Calculated properties

* AlxGa1−xN (x = 0.5625)/InxGa1−xN (x = 0.1875) heterostructure, pseudomorphic on GaN(0001): HSE06+SOC computed band gap Eg of Al0.5625Ga0.4375N 4.22 eV
* hexagonal magnesium(0001) deposited on hexagonal aluminum nitride (0001)A: r2SCAN+rVV10 with HSE06 band edges (remark: this method failed a lab check: a barrier's change between two metals on one substrate) barrier height ΦBn 2.34 eV, barrier height ΦBp 3.30 eV; vs lab value: Mg on AlN: Schottky barrier for electrons 1.64 eV (film, counter-electrode)
* cubic niobium-germanium(110) grown on cubic titanium nickel tin (110): r2SCAN+rVV10 (remark: this method failed a lab check: work of separation) interface separation energy 3.74 J m-2
* Pb3Zr on a-Al2O3: r2SCAN (remark: a learned potential made the glass; this method failed a lab check: effective work function on HfO₂) WF_eff 3.91 eV
* cubic SrHg(110) deposited on γ-Bi2MoO6(100): r2SCAN+rVV10 with HSE06 band edges (remark: this method failed a lab check: a barrier's change between two metals on one substrate) barrier height ΦBn 0.0515 eV, barrier height ΦBp 2.99 eV
* α-Al(111) grown on orthorhombic GeAsSe(001), coincidence cell 2: r2SCAN+rVV10 minimum interfacial distance 2.45 Å, interface dipole potential step ΔV -0.520 eV
* cubic barium oxide (100) grown on zinc-blende beryllium telluride (110): r2SCAN+rVV10 interface separation energy 0.257 J m-2, minimum interfacial distance 3.65 Å, interface dipole potential step ΔV -0.345 eV
* C54 TiGe2 (Fddd): r2SCAN magnetization M 0.00 μB/atom